Calculated properties

solid Sn(tBu)2(OAc)2, molecular crystal, space group P21/c, 4 formula units per primitive cell by rev-vdW-DF2 (remark: this method missed its lab check on differences between like compounds; probably too high, as the crystal has no thermal expansion or disorder) -> entropy of sublimation at 298 K and 1 bar 235 J/(mol K)